Q: What does r2SCAN+rVV10 give for the etch step (*Ge)(*Si)(*SiF)SiF + HF(g) → (*Si)(*SiF)SiF2 + *GeH (HF breaking the Si-Ge back bond; Ge in place of one of the site's Si neighbours) on dimerized Si(100)-(2×1) with one terminal Si-F bond per dimer atom (1.18 nm² cell) (remark: its k-points omit Γ, so the gap may be too wide)?
A: The slab HOMO energy vs. vacuum before the reaction step is -6.74 eV and the vacuum-referenced lowest unoccupied eigenvalue of the slab prior to the step is -5.31 eV.

Q: What does r2SCAN+rVV10 give for the reaction N-SiH2(NEt2)* + N → N-SiH(NEt2)* + NH (hydrogen abstraction by a radical; following N-H* + SiH2(NEt2)2 → N-SiH2(NEt2)* + HNEt2; the grafted Si is bonded to one NH of the surface) on (0001)-oriented beta-Si₃N₄ with surface concentrations of 6.0 NH₂/nm2 and 6.0 NH/nm2 (1.50 nm² cell)?
A: The vacuum-referenced highest occupied level of the reacted slab once any volatile product has desorbed is -3.78 eV, the slab LUMO energy relative to vacuum after the reaction step (any gaseous product removed) is -1.72 eV and the shift in the cell's dipole toward the vacuum after the step and purge of any gaseous product, referenced to the pre-step surface is 0.00 e Å.

Task: estimate the r2SCAN+rVV10 result for the etch step (*Si)SiF3 + HF(g) → *SiH + SiF4(g) (HF breaking the last Si-Si back bond; once the site has reacted with 2 F2) on (2×1)-reconstructed Si₀.₅Ge₀.₅(100) surface with each dimer atom terminated by one fluorine atom (at the Si that starts bonded to F at 1.56, F at 1.58, F at 1.59 and Si at 2.34 Å, whose 2.34 Å bond breaks, 1.22 nm² cell) (remark: its k-points omit Γ, so the gap may be too wide; one random arrangement of the alloy).
Answer: slab HOMO energy vs. vacuum before the reaction step -7.15 eV and vacuum-referenced lowest unoccupied eigenvalue of the slab prior to the step -5.51 eV

Task: estimate the HSE06//r2SCAN+rVV10 result for initially bare monoclinic ZrO2(-111), after replacing 3.0 O per nm² by 2 F each (1.33 nm² cell).
Answer: vacuum-referenced valence-band maximum (VBM) of the slab -8.14 eV and E_CBM − E_vac of the slab -2.98 eV

Task: estimate the r2SCAN+rVV10 result for the etch step (*O)SiF3 + COF2(g) → *OCOF + SiF4(g) (COF2 breaking the last Si-O back bond; once the site has reacted with 1 HF) on non-crystalline SiO₂ bearing 4.1 fluorine atoms per nm² (at the Si that starts bonded to F at 1.56, F at 1.57, F at 1.57 and O at 1.61 Å, whose 1.61 Å bond breaks, 1.45 nm² cell) (remark: one edge is a state of the slab's back; one patch of a glass that a learned potential made; one site of one small amorphous model; the surface is metastable, as it has a lower form).
Answer: slab HOMO energy vs. vacuum before the reaction step -8.87 eV, vacuum-referenced lowest unoccupied eigenvalue of the slab prior to the step -2.41 eV, vacuum-referenced energy of the slab's highest occupied state after reaction and desorption of any volatile product -8.62 eV and lowest unoccupied energy level of the slab relative to vacuum after the reaction step and removal of any gaseous product -2.18 eV

Q: What does r2SCAN+rVV10 give for the etch step (*Ge)3GeF + HF(g) → (*Ge)2GeF2 + *GeH (HF breaking the Ge-Ge back bond) on Ge(111), with one H on each top Ge atom (1.25 nm² cell) (remark: its k-points omit Γ, so the gap may be too wide)?
A: The slab HOMO energy vs. vacuum before the reaction step is -4.99 eV and the vacuum-referenced lowest unoccupied eigenvalue of the slab prior to the step is -3.51 eV.

Q: What does r2SCAN+rVV10 give for F-substituted m-HfO₂(1̄11), initially bare, with 5.3 O per nm² removed and 2 F added for each (1.31 nm² cell)?
A: The vacuum-referenced valence-band maximum (VBM) of the slab is -8.43 eV and the E_CBM − E_vac of the slab is -4.00 eV.

Q: What does r2SCAN+rVV10 give for a full inhibitor layer of octylphosphonic acid (bound by OctPO3H2 → OctPO3H2*) on amorphous Al₂O₃ with 7.2 OH/nm² (1.11 nm² cell, 4.5 molecules per nm²) (remark: one patch of a glass that a learned potential made; some protons have moved; the slab has a lower form)?
A: The slab E_HOMO (vacuum level = 0) is -6.03 eV and the conduction-band edge of the slab with respect to the vacuum level is -1.43 eV.

Task: estimate the r2SCAN+rVV10 result for the reaction As4(g) → As4* (adsorption of a growth species) on H-covered GaP(001)-2×2 (one H on each dimer, 1.18 nm² cell) (remark: its k-points omit Γ, so the gap may be too wide).
Answer: highest occupied level of the slab (before adsorption, relative to vacuum) -5.05 eV, lowest unoccupied level of the slab (before adsorption, relative to vacuum) -3.16 eV, highest occupied level of the slab (with the molecule adsorbed, relative to vacuum) -4.93 eV and lowest unoccupied level of the slab (with the molecule adsorbed, relative to vacuum) -3.06 eV

Task: estimate the r2SCAN+rVV10 result for a neutral Sn atom on Si's site in 4H-SiC(112̄0):H surface (1.07 nm² cell) (remark: its k-points omit Γ, so the gap may be too wide).
Answer: highest occupied level of the slab (with Sn in the third atomic layer, relative to vacuum) -5.44 eV, lowest unoccupied level of the slab (with Sn in the third atomic layer, relative to vacuum) -1.93 eV, highest occupied level of the slab (with Sn in the fourth atomic layer, relative to vacuum) -5.41 eV and lowest unoccupied level of the slab (with Sn in the fourth atomic layer, relative to vacuum) -1.91 eV

Task: estimate the HSE06-D3(BJ)//r2SCAN+rVV10 result for hydroxylated wurtzite ZnO(0001), with 5.6 bridging OH per nm² (1.08 nm² cell) (remark: the polar slab has an unscreened field).
Answer: slab E_HOMO (vacuum level = 0) -4.99 eV and conduction-band edge of the slab with respect to the vacuum level -2.13 eV

Task: estimate the r2SCAN+rVV10 result for the etch step (*C)3Si(OH) + H2O(g) + H2O(g) → (*C)2Si(OH)2 + *CH + H2O(g) (H2O breaking the Si-C back bond, with a second H2O as the proton's relay) on 4H-SiC(0001), with one OH on each top Si atom (0.98 nm² cell) (remark: on the hexagonally stacked one of this polytype's two terraces).
Answer: slab HOMO energy vs. vacuum before the reaction step -5.79 eV, vacuum-referenced lowest unoccupied eigenvalue of the slab prior to the step -3.01 eV, vacuum-referenced energy of the slab's highest occupied state after reaction and desorption of any volatile product -5.78 eV and lowest unoccupied energy level of the slab relative to vacuum after the reaction step and removal of any gaseous product -3.05 eV

Task: estimate the r2SCAN+rVV10 result for the etch step ClF3(g) → ClF (on 1 N) + 2 F (each on 1 Al) (ClF3 breaking its Cl-F bond) on uncovered AlN (101̄0) crystal face (0.93 nm² cell).
Answer: slab HOMO energy vs. vacuum before the reaction step -5.85 eV, vacuum-referenced lowest unoccupied eigenvalue of the slab prior to the step -2.73 eV and change in surface-normal dipole per cell with products adsorbed vs. the pre-reaction surface (outward positive) -0.88 e Å

Q: What does HSE06//r2SCAN+rVV10 give for the clean C(100)-(2×1) surface of diamond, with symmetric dimers, after uptake of 7.9 F atoms/nm² (1.01 nm² cell) (remark: r2SCAN+rVV10 missed its lab check on level shifts; r2SCAN+rVV10's magnetism here may be an artefact)?
A: The vacuum-referenced valence-band maximum (VBM) of the slab is -7.99 eV and the E_CBM − E_vac of the slab is -4.39 eV.

Task: estimate the HSE06//r2SCAN+rVV10 result for monolayer MoS2, after adsorbing 2.9 F per nm² (1.40 nm² cell) (remark: a rebuilt layer, which a real surface needn't reach).
Answer: vacuum-referenced valence-band maximum (VBM) of the slab -6.16 eV and E_CBM − E_vac of the slab -5.39 eV